Computed values

formula, symmetry, case, theory, remark, result
RhNiZnGa, F-43m, -, r2SCAN, -, electronic density of states near the Fermi level (within about 0.2 eV) 0.488 states/eV per atom; average electron speed at the Fermi level 4.652 10⁵ m/s
anti-CdI2-type Ti2O, P-3m1, -, LDA, -, electronic density of states near the Fermi level (within about 0.2 eV) 0.359 states/eV per atom; average electron speed at the Fermi level 3.829 10⁵ m/s
trigonal Fe2Si, "P-3m1, trigonal", -1% biaxial strain in the (0001) plane, PBEsol+SOC, -, electronic density of states near the Fermi level (within about 0.2 eV) 0.578 states/eV per atom; largest local spin magnetic moment μ_spin 2.505 μ_B; largest absolute orbital contribution to an atom's magnetic moment 0.044 μ_B
tetragonal CoCuNb2, "I4/mmm, tetragonal", -3% uniaxial strain along [110], r2SCAN+rVV10, -, electronic density of states near the Fermi level (within about 0.2 eV) 0.805 states/eV per atom; total energy per atom referenced to zero strain 12.33 meV per atom; σ_uniaxial (tensile > 0) -9.485 GPa
tetragonal Bi4La5Sb, "I4/m, tetragonal", -1% uniaxial strain along [001], PBEsol, -, electronic density of states near the Fermi level (within about 0.2 eV) 0.149 states/eV per atom; total energy per atom referenced to zero strain 1.523 meV per atom; σ_uniaxial (tensile > 0) -1.409 GPa
tetragonal AlGePt2Sr, "P4/nmm, tetragonal", -, HLE17, -, electronic density of states near the Fermi level (within about 0.2 eV) 0.515 states/eV per atom
tetragonal Al5Cu3NiRh, "P4mm, tetragonal", -, WC, -, electronic density of states near the Fermi level (within about 0.2 eV) 0.311 states/eV per atom
hexagonal Cu6PbPt, "P-6m2, hexagonal", -, PBEsol, "doubtful: the k-mesh, or the interpolation on it, may be too coarse", electronic density of states near the Fermi level (within about 0.2 eV) 0.254 states/eV per atom
tetragonal Au2InSb, "P4/mmm, tetragonal", -, r2SCAN, -, electronic density of states near the Fermi level (within about 0.2 eV) 0.370 states/eV per atom; average electron speed at the Fermi level 11.14 10⁵ m/s
tetragonal Au2Ti, "I4/mmm, tetragonal", -, r2SCAN, -, electronic density of states near the Fermi level (within about 0.2 eV) 0.454 states/eV per atom; average electron speed at the Fermi level 3.374 10⁵ m/s; spin polarization near the Fermi level 44.92 %; largest local spin magnetic moment μ_spin 0.410 μ_B
tetragonal MgPd2Zr, "P4/mmm, tetragonal", -, WC, -, electronic density of states near the Fermi level (within about 0.2 eV) 0.773 states/eV per atom; average electron speed at the Fermi level 3.905 10⁵ m/s; ΔE relative to Fm-3m 28.21 meV per atom
VPt4Si5, P3m1, "+2.4% biaxial strain in the (0001) plane, other dimensions held", r2SCAN+SOC, -, electronic density of states near the Fermi level (within about 0.2 eV) 0.352 states/eV per atom; total energy per atom referenced to zero strain 21.15 meV per atom; mean in-plane stress (negative in compression) 8.314 GPa
trigonal Ag2In2MgSr, "P-3m1, trigonal", -0.5% biaxial strain in the (0001) plane, TM, -, electronic density of states near the Fermi level (within about 0.2 eV) 0.426 states/eV per atom; mean in-plane stress (negative in compression) -0.732 GPa
rhombohedral Mn3V4, "R-3m, rhombohedral", -, PBEsol, -, electronic density of states near the Fermi level (within about 0.2 eV) 0.616 states/eV per atom
CoSc2O, R-3m, -2% uniaxial strain along [0001], LDA, -, electronic density of states near the Fermi level (within about 0.2 eV) 0.678 states/eV per atom; average electron speed at the Fermi level 3.205 10⁵ m/s
rhombohedral AlGd2Rh3, "R-3m, rhombohedral", at 7.5 GPa, PBEsol+U+SOC, -, electronic density of states near the Fermi level (within about 0.2 eV) 0.426 states/eV per atom; largest local spin magnetic moment μ_spin 6.892 μ_B; largest absolute orbital contribution to an atom's magnetic moment 0.008 μ_B
In2Ga2Se3Te3, P2/m, -, r2SCAN+D4, -, electronic density of states near the Fermi level (within about 0.2 eV) 0.321 states/eV per atom
hexagonal Ir2Si, "P-62m, hexagonal", -, MS-B86bl, -, electronic density of states near the Fermi level (within about 0.2 eV) 0.881 states/eV per atom
orthorhombic Au2In5SbSn, "Imm2, orthorhombic", -, LDA, -, electronic density of states near the Fermi level (within about 0.2 eV) 0.406 states/eV per atom
orthorhombic In2LaPt, "Cmcm, orthorhombic", on the lattice of Mg2LaPt, r2SCAN+SOC, -, electronic density of states near the Fermi level (within about 0.2 eV) 0.621 states/eV per atom
cubic AuF6Ti, "Fm-3m, cubic", -, LDA, -, electronic density of states near the Fermi level (within about 0.2 eV) 0.665 states/eV per atom
hexagonal Co5Zr, "P6/mmm, hexagonal", -, r2SCAN, -, electronic density of states near the Fermi level (within about 0.2 eV) 1.049 states/eV per atom; spin polarization near the Fermi level -59.01 %; largest local spin magnetic moment μ_spin 1.812 μ_B; ΔE relative to F-43m 20.90 meV per atom
cubic InPd, "Pm-3m, cubic", -3% biaxial strain in the (111) plane, r2SCAN, -, electronic density of states near the Fermi level (within about 0.2 eV) 0.310 states/eV per atom; average electron speed at the Fermi level 11.33 10⁵ m/s; total energy per atom referenced to zero strain 21.89 meV per atom; mean in-plane stress (negative in compression) -6.622 GPa
tetragonal FeN2Pd, "I-42d, tetragonal", -, r2SCAN, -, electronic density of states near the Fermi level (within about 0.2 eV) 0.733 states/eV per atom
monoclinic PtS2Se2W, "Cm, monoclinic", -, optB88-vdW, -, electronic density of states near the Fermi level (within about 0.2 eV) 0.504 states/eV per atom
HfNbPtS6, P3m1, -, TASK, -, electronic density of states near the Fermi level (within about 0.2 eV) 0.244 states/eV per atom
tetragonal C2Cr2N3Ti3, "I4mm, tetragonal", -, r2SCAN, -, electronic density of states near the Fermi level (within about 0.2 eV) 0.245 states/eV per atom; spin polarization near the Fermi level 16.73 %; largest local spin magnetic moment μ_spin 2.783 μ_B
tetragonal Cr2N3Ti2, "I4/mmm, tetragonal", +4.5% shear strain between [110] and [001], PBEsol, -, electronic density of states near the Fermi level (within about 0.2 eV) 0.585 states/eV per atom; total energy per atom referenced to zero strain 8.251 meV per atom; tangential stress 6.229 GPa
tetragonal AlFe3Ti2, "P4/mmm, tetragonal", +3% uniaxial strain along [001], optB88-vdW, -, electronic density of states near the Fermi level (within about 0.2 eV) 0.905 states/eV per atom
hexagonal CIn2Sn, "P6_3/mmc, hexagonal", -, r2SCAN, -, electronic density of states near the Fermi level (within about 0.2 eV) 0.215 states/eV per atom
hexagonal GeNiV, "P-6m2, hexagonal", +3% shear strain between [0001] and [1-100], r2SCAN, -, electronic density of states near the Fermi level (within about 0.2 eV) 0.998 states/eV per atom; average electron speed at the Fermi level 1.909 10⁵ m/s; total energy per atom referenced to zero strain 2.784 meV per atom; tangential stress 2.351 GPa
CaLa2CoBi, Imma, -1% biaxial strain in the (001) plane, PBEsol, -, electronic density of states near the Fermi level (within about 0.2 eV) 0.652 states/eV per atom; total energy per atom referenced to zero strain 1.897 meV per atom; mean in-plane stress (negative in compression) -1.092 GPa